At the HSE06 on r²SCAN geometries level, an In atom (bonded to 5 O at 2.07 to 2.33 Å) (the higher in coupling of 2 such) in amorphous InGaZnO4 (cooled at 270 K/ps) (defect-free, quenched sample 4) (remark: such values missed their lab check, which had only other elements; a learned potential made the glass) shows a ¹¹⁵In quadrupolar coupling constant C_Q of 445 MHz.